* Bi2AgF12 (P-1): r2SCAN+rVV10 largest spin magnetic moment in an atom-centered sphere 0.60 μB
* InNi2S3 (Pc): r2SCAN largest spin magnetic moment in an atom-centered sphere 1.10 μB, energy of the most stable non-altermagnetic spin configuration with respect to the most stable altermagnetic one -14 meV per magnetic atom